First-principles data

Q: What does r2SCAN+rVV10 give for a (20-3) slab of PdSiSe3 (space group C2/m, No. 12)?
A: The surface energy is 0.18 J/m2.

Task: estimate the HSE06 result for Ba9Cd4Sb8Te (space group Pmc21).
Answer: calculated band gap 0.54 eV

Q: What does HSE06 give for CuAg3Si2Te6 (space group P-1, No. 2)?
A: The calculated least direct gap is 1.59 eV.

Task: estimate the the Bethe-Salpeter equation for an X-ray absorption spectrum (on r2SCAN's bands) result for TaOI3 (tantalum oxytriiodide) (space group P2_1/m, No. 11) (element: O).
Answer: cross-section at the first peak of the O K edge by the Bethe-Salpeter equation 3.50 Mb

Task: estimate the r2SCAN with the gap of HSE06, with independent particles result for Bi2MgSnS5 (space group P3m1).
Answer: film's extinction coefficient k at 365 nm 2.10 and film's refractive index n at 365 nm 4.33

Q: What does r2SCAN give for MgZr(BO3)2 (space group R-3) (temperature: 300)?
A: The lattice thermal conductivity in its best direction at 300 K by the Boltzmann equation in r2SCAN is 9.72 W/(m K), the mean lattice thermal conductivity with one isotope of each element at 300 K by the Boltzmann equation in r2SCAN is 9.31 W/(m K), the share of the heat-carrying phonons' scattering that is by four-phonon collisions at 300 K by the Boltzmann equation in r2SCAN is 4.0 %, the free path beyond which half of the heat is carried at 300 K by the Boltzmann equation in r2SCAN is 29.9 nm, the lattice thermal conductivity along a at 300 K by the Boltzmann equation in r2SCAN is 9.72 W/(m K) and the lattice thermal conductivity along b at 300 K by the Boltzmann equation in r2SCAN is 9.72 W/(m K).

Q: What does r2SCAN+rVV10 give for MgBe3Te4 (space group C2)?
A: The net magnetic moment is 0.00 μB/atom.

Task: estimate the HSE06 result for Na2Si3B12 (space group P4_2/mmc, No. 131).
Answer: calculated least direct gap 1.51 eV